First-principles data

Cr impurity at the Sigma 3 (111) symmetric tilt boundary about [11̄0] in bcc Mo, most stable interstitial site, one solute atom per 0.69 nm²
functional: r2SCAN
remark: this method missed its lab check
ΔE_seg (bulk Mo substitutional reference, negative = exothermic segregation): -0.32 eV